r²SCAN run on Nb9Rh26Pd9 (Cm) finished: magnetic moment per atom = 0.00 Bohr magnetons per atom
r²SCAN run on Mg2InSb2 (P-3m1) finished: magnetic moment per atom = 0.00 Bohr magnetons per atom
r²SCAN run on CrTi2N3 (P4/nmm) finished: magnetic moment per atom = 0.00 Bohr magnetons per atom
HSE06+D3 run on SnICl (Pnma) finished: magnetic moment per atom = 0.00 Bohr magnetons per atom
r²SCAN+rVV10 run on BeSiSb2 (I-42d) finished: magnetic moment per atom = 0.00 Bohr magnetons per atom
r²SCAN run on Ac3S4 (I-43d) finished: magnetic moment per atom = 0.00 Bohr magnetons per atom
r²SCAN run on LiCuIn2S4 (I-4) finished: magnetic moment per atom = 0.00 Bohr magnetons per atom
r²SCAN run on CaMgAl2Si2N6 (Pc) finished: magnetic moment per atom = 0.00 Bohr magnetons per atom
r²SCAN run on Ce6SiO12 (R-3) (remark: the magnetic order is undecided) finished: magnetic moment per atom = 0.21 Bohr magnetons per atom
r²SCAN run on Zn2Pt3O8 (P4_332) finished: magnetic moment per atom = 0.00 Bohr magnetons per atom
r²SCAN run on ZrNbGa4 (Pmmm) finished: magnetic moment per atom = 0.00 Bohr magnetons per atom
r²SCAN+rVV10 run on Mg2PdGeO6 (R3) finished: magnetic moment per atom = 0.00 Bohr magnetons per atom
r²SCAN run on FeNiB (C2) (remark: the magnetic order is undecided) finished: magnetic moment per atom = 0.84 Bohr magnetons per atom
PBEsol run on Rb7Sc15S18 (R-3) finished: magnetic moment per atom = 0.00 Bohr magnetons per atom
r²SCAN run on YAl3C3 (Pnma) finished: magnetic moment per atom = 0.00 Bohr magnetons per atom
r²SCAN+rVV10 run on NaTiW5Si12N24 (Pm) finished: magnetic moment per atom = 0.00 Bohr magnetons per atom
HSE06 run on YHfTaO6 (Pna2_1) finished: magnetic moment per atom = 0.00 Bohr magnetons per atom
r²SCAN run on Zr2CCl2 (P-3m1) finished: magnetic moment per atom = 0.00 Bohr magnetons per atom
r²SCAN run on Ti2BC (Cmcm) finished: magnetic moment per atom = 0.00 Bohr magnetons per atom
PBEsol run on FrSm63 (Fm-3m) (remark: 4f moments left out) finished: magnetic moment per atom = 0.00 Bohr magnetons per atom
r²SCAN run on Pd29Tl7 (Pmm2) (remark: the magnetic order is undecided) finished: magnetic moment per atom = 0.02 Bohr magnetons per atom
HSE06 run on hexaindium heptasulfide (P2_1/m) finished: magnetic moment per atom = 0.00 Bohr magnetons per atom
r²SCAN run on KLiAl2Si2 (P4/nmm) finished: magnetic moment per atom = 0.00 Bohr magnetons per atom
r²SCAN run on AgCuI2 (I-42d) finished: magnetic moment per atom = 0.00 Bohr magnetons per atom